Calculated properties

Formula & Symmetry & System & Theory & Result \\
\hline
Li$_{2}$CuAs & No. 194 & (0001) surface plane, sites: 1 & RPA, on RPBE's structures & adsorption energy of Cl in the RPA -2.24 eV \\
Bi$_{16}$Ge$_{16}$TcTe$_{47}$ & No. 1 & - & r2SCAN+rVV10 & density 6.55 g/cm³; energy above competing phases 50 meV/atom; cohesive energy 3.02 eV/atom \\